Computed values

DFT (LDA) run on W3Se2Te4 (space group P3m1), -1.6% [1-100] uniaxial strain finished: electron band mass = 0.46 m_e
DFT (r2SCAN) run on 15R-zinc sulphide, applied [1-100]–[11-20] shear of +2.25% finished: electron band mass = 0.20 m_e; vs measured: unstrained ZnS (phase not stated): electron mass 0.27 m_e
rVV10 run on C6H8As2 (space group P21/c) finished: electron band mass = 0.46 m_e
DFT (r2SCAN) run on In4Ga3AlP8 (space group P-4m2) finished: electron band mass = 0.13 m_e
DFT (LDA) run on C28H14F2N4 (space group P-1) (remark: doubtful: the gap is so narrow that the bands may be inverted) finished: electron band mass = 1.21 m_e
rVV10 run on C6H4F4Br2As2 (space group P-1) (remark: doubtful) finished: electron band mass = 2.19 m_e
DFT-PBEsol run on tetragonal silver thiogallate, under biaxial strain of +0.8% in the (100) plane finished: electron band mass = 0.13 m_e
HSE06+D3 run on C7H16F3NO3S (space group P-1) finished: electron band mass = 1.09 m_e
rSCAN run on Ca2BiTaO6 (space group Amm2) finished: electron band mass = 0.84 m_e
TM run on Hg2Zn2S3Te (space group Cm) (remark: doubtful: the gap is so narrow that the bands may be inverted) finished: electron band mass = 0.05 m_e
DFT-PBEsol run on ZnGe2O5 (space group P-1) finished: electron band mass = 0.25 m_e
mTASK run on CsHgNO3Cl2 (space group P63/mmc) finished: electron band mass = 2.07 m_e
DFT (r2SCAN) run on GaAl3P3As (space group R3m), fixed GaAl3P3Sb cell (remark: doubtful) finished: electron band mass = 0.35 m_e
DFT (r2SCAN) run on Ca3Ga2O6 (space group R-3c) finished: electron band mass = 0.51 m_e
TASK run on AuSb3O6 (space group P2/m), at 15 GPa (remark: doubtful) finished: electron band mass = 2.05 m_e
r²SCAN+D3(BJ)+SOC run on 3R-copper indium oxide, applied [1-100]–[11-20] shear of +3% finished: electron band mass = 0.51 m_e
DFT-PBEsol run on NaBaTiBiO6 (space group F-43m), -0.5% biaxial strain in the (001) plane (remark: doubtful) finished: electron band mass = 0.36 m_e
DFT (LDA) run on IBr3 (space group P-1), at 2 GPa (remark: doubtful) finished: electron band mass = 0.29 m_e
r²SCAN-L run on K4Ta3NbO12 (space group Im-3m) finished: electron band mass = 0.43 m_e
r²SCAN+D3(BJ) run on AsCl5 (arsenic pentachloride) (space group C2/m) finished: electron band mass = 0.52 m_e
hybrid DFT (HSE06) run on CsHgN3O6 (space group R3) (remark: doubtful: two programs disagree under PBEsol) finished: electron band mass = 0.43 m_e
DFT-PBEsol run on Ca2AuO2Cl (space group R-3m), biaxially strained by +2% in the (0001) plane, cell otherwise fixed finished: electron band mass = 0.57 m_e
DFT (r2SCAN) run on RbBaCl3 (space group P4/mbm) finished: electron band mass = 0.47 m_e
r²SCAN+D3(BJ) run on C3H5AuClN (space group P21/m) finished: electron band mass = 2.34 m_e
DFT-PBEsol run on SnCdSe2 (space group P3m1), fixed PbCdSe2 cell finished: electron band mass = 0.20 m_e
rev-vdW-DF2 run on BrI (space group Cmcm), under biaxial strain of -1% in the (001) plane (remark: doubtful: it relaxed to a cell whose proportions differ from the given one's by over 8%) finished: electron band mass = 0.78 m_e
DFT (r2SCAN) run on KFeF6 (space group R-3), on the lattice of KOsF6 (remark: doubtful) finished: electron band mass = 6.31 m_e
DFT-PBEsol run on Mg2ZrPbO6 (space group R3) finished: electron band mass = 0.51 m_e
hybrid DFT (HSE06) run on LaSH (space group P-6m2), at 3 GPa finished: electron band mass = 0.33 m_e
DFT (r2SCAN) run on PbAgTeF (space group P4/nmm) (remark: doubtful) finished: electron band mass = 0.29 m_e
DFT-PBEsol run on BeCN2 (space group I-42d) finished: electron band mass = 0.93 m_e
mBJ run on palmierite-type strontium orthovanadate, under biaxial strain of +3% in the (0001) plane finished: electron band mass = 3.04 m_e